Computed values

the first intermediate in the aqueous cleavage of the Si-Sb bond of SiF3-SbH2 (a cluster model of antimony-doped silicon) by HF2⁻ (3 further explicit waters, etchant at 1 mol/L, associative path; at this point: adduct) was studied in B3LYP-D4/C-PCM, where its silicon–antimony separation along the bond to the leaving group equals 2.597 Å.